Calculated properties

According to DFT (LDA), B2 ZnGd has a density of 8.680 g/cm³, a mean distance to the nearest neighbour of 3.024 Å, a lattice constant a of 3.492 Å and a mean distance from the Zn site to its 8 nearest neighbours of 3.024 Å. Experiment gives it a density of 7.923 g/cm³ (CsCl type, powder, 302 K, X-ray diffraction) and a = 3.6 Å (CsCl type, powder, 302 K, X-ray diffraction).
According to DFT-r2SCAN, Sc5AlN6 (space group C2/m) (+2.25% uniaxial strain along [100]) has a longest distance from Sc to its first shell of neighbours of 2.296 Å and a mean transverse strain of -0.386 %.